Computed values

tetragonal Ga1 Ir2 Zn1 (P4/mmm, No. 123) was studied in DFT-LDA, where its electronic density of states near the Fermi level (within about 0.2 eV) equals 0.211 states/eV per atom, its polycrystalline shear modulus in the Voigt-Reuss-Hill approximation equals 114.6 GPa, its isotropic Young's modulus in the Voigt–Reuss–Hill (VRH) scheme equals 300.2 GPa, its second-order elastic constant C11 equals 392.9 GPa, its second-order elastic constant C12 equals 198.7 GPa and its second-order elastic constant C13 equals 197.8 GPa.

Within BEEF-vdW, orthorhombic Ag1 Au1 La2 (Amm2, No. 38) is found to have an electronic density of states near the Fermi level (within about 0.2 eV) of 1.011 states/eV per atom and a mean Fermi speed of 2.916 10⁵ m/s.

hexagonal Ga1 N1 Zr2 (P6_3/mmc, No. 194) (in the Ti2GaN lattice) was studied in SCAN+rVV10, where its electronic density of states near the Fermi level (within about 0.2 eV) equals 0.252 states/eV per atom.

Within rev-vdW-DF2, Ba2Sb (Fm-3m) (on the lattice of Ba2As) is found to have an electronic density of states near the Fermi level (within about 0.2 eV) of 0.825 states/eV per atom and a mean Fermi speed of 3.244 10⁵ m/s.

In2AsN (P4/mmm) (at 6 GPa) was studied in WC, where its electronic density of states near the Fermi level (within about 0.2 eV) equals 0.417 states/eV per atom and its mean Fermi speed equals 5.579 10⁵ m/s.

Within r2SCAN+D3(BJ), rhombohedral Cu1 S3 Sn1 (R-3, No. 148) (-1.5% uniaxial deformation along [0001]) is found to have an electronic density of states near the Fermi level (within about 0.2 eV) of 0.684 states/eV per atom.

Within DFT (PBEsol), cubic Al3 Ir1 (Pm-3n, No. 223) is found to have an electronic density of states near the Fermi level (within about 0.2 eV) of 0.187 states/eV per atom.

hexagonal C5 V1 W4 (P-6m2, No. 187) was studied in r2SCAN meta-GGA, where its electronic density of states near the Fermi level (within about 0.2 eV) equals 0.301 states/eV per atom.

Within DFT-LDA, tetragonal Al2 Pt1 V1 (P4/mmm, No. 123) is found to have an electronic density of states near the Fermi level (within about 0.2 eV) of 0.662 states/eV per atom and a mean Fermi speed of 3.362 10⁵ m/s.

ZrW2Mo5 (I4/mmm) was studied in DFT-LDA, where its electronic density of states near the Fermi level (within about 0.2 eV) equals 0.549 states/eV per atom.

TaRu3Ga2 (P4/mmm) was studied in DFT-LDA (remark: doubtful), where its electronic density of states near the Fermi level (within about 0.2 eV) equals 0.347 states/eV per atom.

L12 ZrPt3 ((001) plane strained biaxially by +1.5%, remaining dimensions unchanged) was studied in DFT (PBEsol), where its electronic density of states near the Fermi level (within about 0.2 eV) equals 0.163 states/eV per atom, its mean Fermi speed equals 3.741 10⁵ m/s, its strain energy equals 11.98 meV per atom and its average in-plane stress (tensile positive) equals 7.715 GPa.